First-principles data

At the r²SCAN+rVV10 shifted to the HSE06 gap level, LiTlGa₂Cl₈ in R3̄ shows a n∞ of 1.81, an optical dielectric constant of 3.27, a real part of the complex refractive index at 589 nm of 1.84, a birefringence Δn at long wavelengths of 0.015, a Δn(589 nm) of 0.017 and an Abbe number of 38. At the r²SCAN+rVV10 shifted to the HSE06 gap level, C₇H₆N₂O₃ in P2₁/c shows a n∞ of 1.88, an optical dielectric constant of 3.52, a real part of the complex refractive index at 589 nm of 1.97, a birefringence Δn at long wavelengths of 0.518, a Δn(589 nm) of 0.609 and an Abbe number of 10. At the r²SCAN shifted to the HSE06 gap level, Ag₂RhV₂S₆ in P1̄ shows a n∞ of 2.99, an optical dielectric constant of 8.91, a real part of the complex refractive index at 589 nm of 3.61, a birefringence Δn at long wavelengths of 0.281, a Δn(589 nm) of 0.868 and an optical absorption edge at 1 μm⁻¹ (direct transitions only) of 1.74 eV. According to r²SCAN+rVV10 shifted to the HSE06 gap, ordered K₀.₆₂₅Na₀.₃₇₅Cl in R3̄m has a n∞ of 1.56, an optical dielectric constant of 2.44, a real part of the complex refractive index at 589 nm of 1.58, a birefringence Δn at long wavelengths of 0.001, a Δn(589 nm) of 0.001 and an Abbe number of 50.